DFT results

Within optB86b-vdW, antimony oxysulfide (P2$_{1}$/m) is found to have a net magnetic moment μ of 0.00 μ_B/atom.